Task: estimate the rev-vdW-DF2//r²SCAN+rVV10 result for a neutral S atom on C's site in H-terminated diamond(111) (cell cross-section 0.88 nm² parallel to the surface) (remark: r2SCAN+rVV10 missed its lab check; a carrier lies partly on the slab's underside; its electronic state is in doubt; the dopant has lost some of that site's bonds).
Answer: E_seg, L8 → L3 (negative if favorable) -1.92 eV